Calculated properties

C8H7CuF3N4O4S (Cc, #9) by r2SCAN+rVV10 → average Bader charge of F -0.67 e
Co2FeSc2 (Immm, #71) by r²SCAN → ΔHf -0.19 eV atom⁻¹
delafossite-type NbCuN2 by r²SCAN → shear modulus μ 62.2 GPa, E-modulus 170 GPa, Poisson's ratio (μ) 0.37, density 6.18 g/cc, inverse volume compressibility 208 GPa, elastic anisotropy (universal index) 9.7
SrEuO2H2Br2 (Cm, #8) by HSE → calculated min. direct gap 2.58 eV
La2O5C (Cmcm, #63) by r²SCAN → b-axis hole mass mh,b 1.7 mₑ, hole effective mass along [001] 1.9 mₑ, hole effective mass along the a axis 2.3 mₑ
ZrTi5Sn3 (P63/mcm) by r²SCAN → nearest-neighbour Ti–Sn distance 2.72 Å, NN Ti–Ti separation 2.86 Å, NN Zr–Zr separation 2.86 Å
RbAgThCl6 (P-31c) by r2SCAN+rVV10 → in-plane (ab) hole effective mass 31 mₑ
AgMoO2(AsO4) (P212121) by r2SCAN shifted to the HSE06 gap → refractive index at 589 nm for light polarized along a 2.08, b-axis refractive index at 589 nm 2.10, real part of the refractive index for E ∥ c at 589 nm 2.30
Al3NiY8 (P63mc, #186) by r²SCAN → density of states at the Fermi level 0.63 per eV per atom
ZnCuZr4 (I422, #97) by r²SCAN → calculated band-gap energy 0.00 eV
PtFeMn2 (I-4m2, #119) by r²SCAN → density of states at the Fermi level 0.51 per eV per atom
CoTi4Sb2 (I4/mcm, #140) by r²SCAN → zz component of the Ti electric-field-gradient tensor in its principal axis system 2.34 ×10²¹ V/m², EFG asymmetry parameter η at the Ti site 0.15, absolute value of the nuclear quadrupole coupling constant of titanium 14.0 MHz, highest pure quadrupole resonance frequency of titanium 2.99 MHz, zz component of the Co electric-field-gradient tensor in its principal axis system 0.80 ×10²¹ V/m², EFG asymmetry parameter η at the Co site 0.00
PbCuGd (P63/mmc, #194) by r²SCAN → total magnetic moment per atom 0.00 μB/atom
GaRu3Y3 (Cmcm, #63) by r²SCAN → avg. Bader vol. (Y) 16.1 Å3, avg. Bader vol. (Ru) 25.6 Å3, avg. Bader vol. (Ga) 19.1 Å3
Hf2Ni3Si4 (Cmce) by r²SCAN (remark: metallic, and in good metals electrons carry most of the heat) → ratio of bulk to shear moduli (K/G) 1.84, vl 6.07 km s⁻¹, transverse speed of sound 3.41 km s⁻¹, Debye sound velocity vD 3.79 km s⁻¹, characteristic Debye temperature Θ 477 K, minimum lattice thermal conductivity κ_min 1.3 W/(m·K)
Ca4Sb2S (I4/mmm, #139) by r2SCAN+rVV10 → electron eff. mass (ab plane) 0.27 mₑ, electron mass parallel to the c-axis 1.1 mₑ